FeTeSe [Pmn21, #31] by r2SCAN -> net spin moment 0.00 μ_B/atom
Tl2PdBr5Cl [I4mm, #107] by r2SCAN+rVV10 -> net spin moment 0.00 μ_B/atom